{"formula": "Ru2CTe", "sg": "#31", "xc": "DFT-PBE", "volume [Å³/atom]": 16}
{"formula": "Zr5Te2Se2", "sg": "#12", "xc": "DFT-r2SCAN", "calculated band gap [eV]": 0.0}